Within PET-OMat-S (machine-learned potential), a neutral B-on-Se antisite defect (B_{Se}) (site 3 of 4) in triclinic K2B2Se7 [P-1] (44-atom simulation cell, with respect to the elemental phases) is found to have a formation energy of 2.35 eV.

Within vdW-DF2, the neutral Ca vacancy (V_{Ca}) in tetragonal CaZn2Al2 [I4/mmm] (25-atom simulation cell, with respect to the elemental phases) (remark: doubtful: it includes the strain energy of another functional's geometry) is found to have a formation energy of 2.25 eV.

The neutral Sn vacancy (V_{Sn}) in hexagonal Ba3SnN [P6_3/mmc] (30-atom simulation cell, with respect to the elemental phases) was studied in HSE06 (remark: doubtful: it includes the strain energy of another functional's geometry), where its formation energy equals 0.35 eV.

A neutral Mn-on-Rh antisite (8-fold site) in Ti2MnRh2CuGa2 [P-4m2] (32-atom cell, from the pure elements) was studied in r²SCAN, where its formation energy equals 1.65 eV.

Neutral interstitial Ga (Ga_{i}) in hexagonal BaGa [P6_3/mmc] (Ba-rich environment, 24 atoms per supercell) was studied in PET-OMAD-S (machine-learned potential), where its formation energy equals 1.00 eV.

Within r²SCAN, the neutral Ag vacancy (V_{Ag}) (5-fold site) in tetragonal Sr2Ag3In4Sn [P-4m2] (30-atom simulation cell, with respect to the elemental phases) is found to have a formation energy of 0.80 eV.

A neutral Ag-on-As antisite defect (Ag_{As}) (site 2 of 2) in tetragonal Ba8AgAs5 [I-4] (28-atom simulation cell, with respect to the elemental phases) was studied in PBEsol, where its formation energy equals 2.80 eV.

Within PBEsol, the neutral N vacancy (V_{N}) (site 6 of 8) in monoclinic ordered In0.75Ga0.125Al0.125N [Pm] (32-atom simulation cell, with respect to the elemental phases) is found to have a formation energy of 1.41 eV.

The neutral Na vacancy (V_{Na}) in monoclinic NaTlS3 [Cm] (30-atom simulation cell, with respect to the elemental phases) was studied in r2SCAN+SOC (remark: doubtful: it includes the strain energy of another functional's geometry), where its formation energy equals 2.63 eV.

Within LDA, a neutral Sb-on-Se antisite defect (Sb_{Se}) in monoclinic La4SbP2Se [P2/m] (32-atom simulation cell, with respect to the elemental phases) (remark: doubtful: it includes the strain energy of another functional's geometry) is found to have a formation energy of 1.59 eV.

The neutral Co vacancy (V_{Co}) (14-fold site) in trigonal Ti2Co4Al3 [P-3m1] (36-atom simulation cell, with respect to the elemental phases) was studied in PBEsol, where its formation energy equals 0.77 eV.

Within r2SCAN-L, the neutral Hf vacancy (V_{Hf}) in rhombohedral Hf2ZnC [R-3m] (28-atom simulation cell, with respect to the elemental phases) (remark: doubtful: it includes the strain energy of another functional's geometry) is found to have a formation energy of 4.65 eV.